r2SCAN+rVV10 gives SeO2(100) covered by Pt(111) a shortest interatomic distance across the interface of 2.10 angstrom and an interfacial dipole of 0.59 eV.
r2SCAN+rVV10 gives MgMoN2(0001) covered by Ta2N(0001) a shortest interatomic distance across the interface of 2.18 angstrom.
r2SCAN+rVV10 predicts that La2Zr2O7(110) covered by MoO3(100) has a separation work of 0.31 J m-2, a shortest interatomic distance across the interface of 2.39 angstrom and an interfacial dipole of 1.01 eV.
r2SCAN+rVV10 gives Rh(111) on Hf-terminated orthorhombic perovskite-type SrHfO3(010) an interfacial separation of 2.05 angstrom.